We ran DFT (LDA) on Ca6SiGeN6 (space group R3) and found that its orientationally averaged effective hole mass (harmonic average) is 1.139 m0.

We ran DFT-PBEsol on Ba2AuP (space group Fm-3m) and found that its orientationally averaged effective hole mass (harmonic average) is 0.214 m0, its Voigt–Reuss–Hill shear modulus is 24.94 GPa, its Young's modulus (Voigt–Reuss–Hill average) is 62.86 GPa, its elastic stiffness c11 is 83.79 GPa and its elastic stiffness c12 is 23.67 GPa.

When a sheet of WMoSSe3 (space group Pm) (1 layer) is calculated with r2SCAN+D3(BJ), the orientationally averaged effective hole mass (harmonic average) is 0.509 m0.

We ran rVV10 on a 2D sheet of NaTaBr6 (space group C2/m) (1L) and found that its orientationally averaged effective hole mass (harmonic average) is 1.953 m0.

We ran PBEsol+D3(BJ) on a 2D sheet of SbTeCl (space group P3m1) (2L) and found that its orientationally averaged effective hole mass (harmonic average) is 1.166 m0.

When Pb2Sn2S3Te (space group Amm2) is calculated with TASK, the orientationally averaged effective hole mass (harmonic average) is 0.137 m0.

We ran rVV10 on a 2D sheet of In5GaSe3S3 (space group Cm) (2L) (remark: doubtful) and found that its orientationally averaged effective hole mass (harmonic average) is 2.119 m0.

When TlSO2F (space group P21/m) is calculated with EV93, the orientationally averaged effective hole mass (harmonic average) is 2.016 m0.

When Li6Sn2SiF18 (space group P3) is calculated with DFT-HSE06 (remark: doubtful), the orientationally averaged effective hole mass (harmonic average) is 6.352 m0.

When SnGe3Se8 (space group C2) is calculated with BEEF-vdW, the orientationally averaged effective hole mass (harmonic average) is 0.552 m0.

We ran optB88-vdW on KGeF2Cl (space group P21/m) (remark: doubtful) and found that its orientationally averaged effective hole mass (harmonic average) is 0.883 m0.

We ran DFT-HSE06 on Li3VS3Se (space group R3m) (remark: doubtful) and found that its orientationally averaged effective hole mass (harmonic average) is 1.774 m0.

When RbCdInI4Br2 (space group C2) is calculated with DFT-r2SCAN (remark: doubtful), the orientationally averaged effective hole mass (harmonic average) is 2.061 m0.

We ran DFT-PBEsol on RbKCl4 (space group P-1) (remark: doubtful) and found that its orientationally averaged effective hole mass (harmonic average) is 1.033 m0.

We ran N12 on KLiTlSb (space group R3m) (remark: doubtful: the gap is so narrow that the bands may be inverted) and found that its orientationally averaged effective hole mass (harmonic average) is 0.421 m0.

When Rb2Ag2CdHgSe4 (space group C222) is calculated with DFT-r2SCAN (remark: doubtful), the orientationally averaged effective hole mass (harmonic average) is 1.463 m0.

We ran DFT-PBEsol on KGeO6I (space group P312) (remark: doubtful) and found that its orientationally averaged effective hole mass (harmonic average) is 5.255 m0.

When spinel Si3N4 is calculated with SOGGA (remark: doubtful), the orientationally averaged effective hole mass (harmonic average) is 0.756 m0.

When a sheet of Ta2Cr2O11 (space group R-3m) (1 layer) is calculated with r2SCAN+D3(BJ) (remark: doubtful), the orientationally averaged effective hole mass (harmonic average) is 1.472 m0.

When Sn2Pb3STe4 (space group Imm2) is calculated with DFT (LDA) (remark: doubtful: the gap is so narrow that the bands may be inverted), the orientationally averaged effective hole mass (harmonic average) is 0.101 m0.

We ran DFT-PBEsol on Ag2CdSiTe4 (space group I-42m) (remark: doubtful: the gap is so narrow that the bands may be inverted) and found that its orientationally averaged effective hole mass (harmonic average) is 0.090 m0.

We ran DFT-r2SCAN on Ba2Ag4Sn2SeS5Te2 (space group P1) and found that its orientationally averaged effective hole mass (harmonic average) is 0.470 m0.

We ran LDA (VWN) on Ba2Sr4N3H3 (space group C2/m) (remark: doubtful) and found that its orientationally averaged effective hole mass (harmonic average) is 1.525 m0.

When Zn3S2Te (space group Imm2) is calculated with DFT-r2SCAN (remark: doubtful), the orientationally averaged effective hole mass (harmonic average) is 0.510 m0.